Calculated properties

Compound; Symmetry; System; Functional; Result
orthorhombic Zr2B3; Cmcm, No. 63; +2% uniaxial strain parallel to [001]; r2SCAN; "maximum first-shell B–neighbour separation r_max 1.883 Å; mean strain normal to the load axis -0.292 %"
orthorhombic Mn2B; Fddd, No. 70; under biaxial strain of +3% in the (100) plane; r2SCAN; "maximum first-shell B–neighbour separation r_max 2.197 Å; out-of-plane strain ε⊥ for the (100) orientation -1.762 %"
orthorhombic CoFeCr6B4; Amm2, No. 38; under biaxial strain of -1.6% in the (001) plane; r2SCAN; "maximum first-shell B–neighbour separation r_max 2.195 Å; out-of-plane strain ε⊥ for the (001) orientation 1.099 %"
triclinic C4H16B5NO11; P1, No. 1; under biaxial strain of -0.75% in the (001) plane; HSE06+D3; maximum first-shell B–neighbour separation r_max 1.476 Å
CrB-type VB; -; -1.5% uniaxial strain parallel to [100]; r2SCAN; "maximum first-shell B–neighbour separation r_max 1.792 Å; mean strain normal to the load axis 0.294 %"
orthorhombic WCrB8; Pmn21, No. 31; -; r2SCAN; maximum first-shell B–neighbour separation r_max 2.288 Å
orthorhombic NiCoB; Aem2, No. 39; under biaxial strain of +0.75% in the (100) plane; PBEsol; "maximum first-shell B–neighbour separation r_max 2.136 Å; out-of-plane strain ε⊥ for the (100) orientation -0.662 %"
orthorhombic Nb5B6; Cmmm, No. 65; under biaxial strain of -2.4% in the (100) plane; r2SCAN; "maximum first-shell B–neighbour separation r_max 1.906 Å; out-of-plane strain ε⊥ for the (100) orientation 1.292 %"
BAlN2; Pca21; -1.5% biaxial strain in the (001) plane; r2SCAN; "maximum first-shell B–neighbour separation r_max 1.636 Å; out-of-plane strain ε⊥ for the (001) orientation 1.185 %"